Computed values

Within transition-state theory on optB88-vdW//r2SCAN+rVV10, the reaction [C5H9O2]* + Mo(CO)6 → [C5H9O2]Mo(CO)5* + CO at a full inhibitor layer of pivalic acid (bound by tBuCOOH → C5H9O2* + ½ H2; 3.9 per nm²), less one molecule per cell, on bare TiN(100) slab (lateral cell area 1.78 nm², under 10 Pa of gas) (remark: not checked against measurements; from a constrained structure, not a true saddle; its electronic state is in doubt; with estimated vibrations) is found to have a log10 of the first-order rate constant for reaction of the adsorbed species, in s⁻¹, at 250 °C of -34.9.

Within transition-state theory on r2SCAN+rVV10, the reaction O-H* + WOCl4 → O-WOCl3* + HCl at a full inhibitor layer of (dimethylamino)trimethylsilane (bound by SiMe3(NMe2) + H* → SiC3H9* + C2H7N; 2.7 per nm²), less one molecule per cell, on amorphous Al2O3 with 7.2 OH per nm² (1.11 nm² cell, gas at 10 Pa) (remark: not checked against measurements; one patch of a glass that a learned potential made; the slab has a lower form; with estimated vibrations) is found to have an Arrhenius activation energy of the reaction from the adsorbed state at 400 °C of 0.55 eV, a base-10 logarithm of the Arrhenius A factor for reaction from the adsorbed precursor state in s⁻¹ at 400 °C of 13.2, a log10 of the first-order rate constant for reaction of the adsorbed species, in s⁻¹, at 400 °C of 9.1, a log10 of the reverse rate constant in s⁻¹ at 400 °C of 7.6 and a decadic logarithm of the reaction probability per incident molecule at 400 °C of 0.0.